NbSe2, sheet
functional: revPBE
average DOS within approximately ±0.2 eV of the Fermi level: 0.921 states/eV per atom

Mo2CuAl (No. 123)
functional: GGA-PBEsol
average DOS within approximately ±0.2 eV of the Fermi level: 0.501 states/eV per atom
average Fermi velocity: 5.533 10⁵ m/s

Ni4SiGe3 (No. 6), +2% biaxial strain parallel to (010)
functional: GGA-PBEsol
average DOS within approximately ±0.2 eV of the Fermi level: 0.348 states/eV per atom

TiSn2Se6 (No. 148), -1.5% biaxial strain parallel to (0001)
functional: vdW-DF2
average DOS within approximately ±0.2 eV of the Fermi level: 0.616 states/eV per atom
strain energy per atom: 2.480 meV atom⁻¹
average in-plane stress (tensile positive): -1.021 GPa